Simulation summary

Formula	Method	Remark	Reaction energy (each species adsorbed separately) [eV]
Si2* dissociation to 2 Si* on Mo(110)	RPBE//rev-vdW-DF2	not checked against measurements	0.09